Simulation summary

Compound  Space group  Case  Theory  Volume [Å³ per atom]
stannite Cu2CdSiTe4  I-42m  -1.5% biaxial strain in the (100) plane  MACE-MPA-0 (machine-learned potential)  28.7